rev-vdW-DF2 predicts that interstitial sulfur just below the Al/Co-terminated (110) surface of CoAl (1.5 S atoms/nm², most stable site 2.15 to 4.3 Å deep) (remark: magnetic, but relaxed without spin; metastable, as a structure with a displaced host atom lies lower) has a height of S above the clean surface's top atoms of -2.96 Å, a distance from S to the nearest Co of 1.99 Å, a distance from S to the nearest Al of 2.17 Å and a Bader charge of S of -1.52 e.